La₆P₂NTe₃ in C2/m | r2SCAN+rVV10 | reflectance (450 nm) 27 % | reflectance (550 nm) 26 % | reflectance (633 nm) 22 % | reflectance (650 nm) 21 %
MnPt2Au in P4/mmm | DFT (r2SCAN) | reflectance (450 nm) 63 % | reflectance (550 nm) 63 % | reflectance (633 nm) 60 % | reflectance (650 nm) 59 %
Nb₂VB₆ in P6/mmm | DFT (r2SCAN) | reflectance (450 nm) 47 % | reflectance (550 nm) 60 % | reflectance (633 nm) 65 % | reflectance (650 nm) 66 %
Ca₂Ag₂Ge in C2/c | DFT (r2SCAN) | reflectance (450 nm) 57 % | reflectance (550 nm) 58 % | reflectance (633 nm) 59 % | reflectance (650 nm) 59 %
LaZnAl in Imma | DFT (r2SCAN) | reflectance (450 nm) 65 % | reflectance (550 nm) 66 % | reflectance (633 nm) 62 % | reflectance (650 nm) 62 %
PtSi₂ in Pnnm | DFT (r2SCAN) | reflectance (450 nm) 46 % | reflectance (550 nm) 40 % | reflectance (633 nm) 36 % | reflectance (650 nm) 34 %
Zr₆C₃O₂N in C2/m | DFT (r2SCAN) | reflectance (450 nm) 24 % | reflectance (550 nm) 65 % | reflectance (633 nm) 75 % | reflectance (650 nm) 75 %
TiVWIr in F-43m | DFT (r2SCAN) | reflectance (450 nm) 64 % | reflectance (550 nm) 60 % | reflectance (633 nm) 63 % | reflectance (650 nm) 65 %